DFT results

- β-Si3N4(0001) surface with 6.0 NH2 and 6.0 NH groups per nm², surface N atom (bonded to 2 H, and to O of the adsorbate; 1.1 Å above the adsorbate-free surface's top heavy atom) beside reacted O3 (split into O2 (on Si) and H2NO (with NH2 from the slab, with no bond to the surface)), coverage = 0.67/nm2: HSE06 ΔSCF on r²SCAN+rVV10 geometries (remark: its lab check passed, but had no case like this; other products may be lower; less sure, as electrons probably drifted into a level that the hole pulls down) core-level N 1s binding energy (from the vacuum level of the adsorbate-free surface, calibrated to one measured line) 405.21 eV, core-level N 1s binding-energy shift (relative to the substrate's own line) 4.78 eV
- α-cristobalite SiO2(101) with 4.9 single silanols per nm², N atom (in BClH2N; bonded to 2 H and B; accepting an H bond from O, donating an H bond to O) of the adsorbed product of the step O-BCl2* + NH3 → O-BCl(NH2)* + HCl (earlier: BCl3 binds at O-H and loses Cl as HCl), coverage 0.61 per nm²: PBEsol ΔSCF on r²SCAN+rVV10 geometries (remark: its lab check passed, but had no case like this; the product may have lower forms) core-level N 1s binding energy (from the vacuum level of the adsorbate-free surface, calibrated to one measured line) 405.10 eV